Simulation summary

InP:Se (F-43m, [Se] = 1.2×10²¹ cm⁻³, 6.25% of the P sublattice), periodically repeated neutral impurity, at the pure host's r2SCAN+rVV10 lattice constants, SOC not included; TASK on r2SCAN geometries (remark: the same calculation in HSE06 missed its lab check); calculated bandgap shift of the undoped host with the same number of added electrons and a uniform compensating background -0.042 eV
InGaZnO4:H (R3m, 2.78% substitution on the O site, [H] = 1.4×10²¹ cm⁻³), crystal with Ga and Zn in separate layers, periodic array of neutral dopants, site beside 1 Ga and 3 Zn, at the undoped r2SCAN lattice, site symmetry m, no spin-orbit coupling; HSE06 on r2SCAN geometries (remark: this method missed its lab check); calculated bandgap shift of the undoped host with the same number of added electrons and a uniform compensating background -0.130 eV; absorption-edge upshift ΔE (undoped host + jellium, same electron concentration n) 1.257 eV; electron optical mass in the jellium-doped pure host at equal carrier density 0.443 m_0; unscreened plasma energy ħω_p of the undoped host at the same electron density in jellium 2.06 eV